| compound | space group | case | functional | remark | result | experiment |
|---|---|---|---|---|---|---|
| CaZnIn5 | P4/mmm, #123 | Ca-site Hf, 1/4 substitution | rev-vdW-DF2 | doubtful: it includes the strain energy of another functional's geometry | ΔE_sub 1.57 eV | - |
| Sc8RuPtPd4Zn2 | C2/m, #12 | - | DFT (r2SCAN) | - | calculated band gap 0.00 eV | - |
| GeSi3 | Pm, #6 | Ge-site Sb (next to 3 Ge and 1 Si), 1/8 substitution | DFT-PBEsol | - | ΔE_sub 0.82 eV | - |
| WReS2Se2 | Cm, #8 | - | r2SCAN+D3(BJ) | - | formation energy -0.54 eV per atom | - |
| CsTl2NbTe4 | I-42m, #121 | (0 0 1) surface, film 13.5 angstroms in thickness | DFT (LDA) | - | VBM depth below vacuum 5.53 eV | - |
| HfS3 | P21/m, #11 | S-site Ru (site 2 of 3), Ru doping level: 8.33% | PBEsol+DMFT | - | highest long-lived on-site d-electron moment in the paramagnetic (PM) phase 1.407 μB; max. instantaneous d moment 1.905 μB | - |
| Ca2HgBr6 | C2/m, #12 | 2D sheet, layer count 4 | HSE06+D3(BJ) | - | calculated lowest direct bandgap 3.145 eV | - |
| CaLaAg4Si4 | P4/mmm, #123 | - | DFT (r2SCAN) | - | lattice parameter a 4.277 Å; length of lattice vector c 10.61 Å | - |
| Hf2S | P63/mmc, #194 | Hf-site Mo, 1/16 substitution | LAK | doubtful: it includes the strain energy of another functional's geometry | ΔE_sub 2.15 eV | - |
| La2Rh2In | P4/mbm, #127 | - | DFT (r2SCAN) | doubtful | DOS within ~0.2 eV of E_F 0.523 states/eV per atom | - |
| WMo8 | I4/mmm | (100) surface, 9.4 Å film | DFT (r2SCAN) | - | work function φ 3.76 eV | - |
| SrPd2Bi2 | P-1, #2 | neutral interstitial Pd, 30-atom supercell | r2SCAN+D3(BJ) | - | DOS within ~0.4 eV of E_F 0.431 states/eV per atom | - |
| Mn2FeInN | P4/mmm, #123 | neutral Fe on the In site, 30-atom host supercell, chemical potentials taken from the elemental phases | DFT (r2SCAN) | - | defect formation enthalpy ΔH_f -0.39 eV | - |
| CoNi2Ga6 | P-3m1, #164 | (10-10) surface, film 13.8 angstroms in thickness | DFT (r2SCAN) | - | mean NN distance 2.387 Å; separation of the film's two opposite outermost atomic planes 12.55 Å; min. internuclear distance 2.322 Å | - |
| Ba3In2As4 | C2/m, #12 | - | MS1 | - | calculated lowest direct bandgap 0.480 eV | - |
| Co3PdNi6 | P21/m | (010) surface, 7.0 Å film | hybrid DFT (HSE06) | doubtful: it includes the strain energy of another functional's geometry | specific surface energy 1.52 J/m^2 | - |
| tetragonal BaWO4 | - | - | rSCAN | doubtful: it includes the strain energy of another functional's geometry | formation energy -2.88 eV per atom | formation enthalpy -402 kcal/mol (298 K) |
| ScAgTe2 | P-3m1, #164 | (11-20) surface, film 10.4 angstroms in thickness | hybrid DFT (HSE06) | - | VBM depth below vacuum 5.56 eV | - |
| Ba2Au4Ga3Sb | C222, #21 | - | TM | - | DOS within ~0.4 eV of E_F 0.496 states/eV per atom | - |
| NaCuC2 | P4/mmm, #123 | (1 1 0) surface, film 13.1 angstroms in thickness | HISS | - | VBM depth below vacuum 6.37 eV | - |
| ZrIr | P21/m, #11 | neutral Zr on the Ir site (14-fold site), 32-atom supercell | DFT (r2SCAN) | - | average displacement of first-nearest-neighbor atoms away from the defect site 0.021 Å; maximum change in position of a host atom 0.205 Å | - |
| ZrTi2N4 | Cmcm, #63 | Ti-site Ga, 1/12 substitution | DFT (r2SCAN) | - | DOS within ~0.4 eV of E_F 0.127 states/eV per atom | - |
| YZr2Ga9 | P4/mmm, #123 | Zr-site Ta, 1/4 substitution | DFT-PBEsol | - | DOS within ~0.4 eV of E_F 0.390 states/eV per atom | - |
| CsRbAg2HfSe4 | P2, #3 | Hf-site Sc, 1/4 substitution | DFT (r2SCAN) | - | calculated widest DOS gap near the Fermi level E_F 2.188 eV; calculated occupied-unoccupied gap 0.000 eV | - |
| Co5Ni2Ge4 | P3m1 | neutral Ni vacancy (14-fold site), 33-atom cell, from the pure elements | DFT-PBEsol | - | defect formation enthalpy ΔH_f 1.15 eV | - |
| Mg2Hg3Zn2Te7 | Cm, #8 | - | DFT-PBEsol | - | calculated widest DOS gap near the Fermi level E_F 0.463 eV; calculated occupied-unoccupied gap 0.463 eV | - |
| Hf2Ti2C3N | R-3m | (11-20) surface, 7.9 Å film | hybrid DFT (HSE06) | - | work function φ 3.63 eV | - |
| Lu5Si3 | P63/mcm, #193 | - | DFT-PBEsol | - | DOS within ~0.4 eV of E_F 0.549 states/eV per atom | - |
| GaAl3BAs5 | Imm2, #44 | (1 0 0) surface, film 7.7 angstroms in thickness | HSE12s | - | VBM depth below vacuum 5.46 eV | - |
| Sc3AlN4 | P2/m, #10 | Al-site Ge, 1/4 substitution | DFT-PBEsol | - | calculated widest DOS gap near the Fermi level E_F 0.257 eV; calculated occupied-unoccupied gap 0.000 eV | - |
| TiRu5Si4 | P4/mmm, #123 | - | r2SCAN+D3(BJ)-ATM | - | DOS within ~0.2 eV of E_F 0.216 states/eV per atom | - |
| Ti2WAl | Fm-3m, #225 | neutral Al on the W site, 32-atom supercell | DFT (r2SCAN) | - | DOS within ~0.4 eV of E_F 0.542 states/eV per atom | - |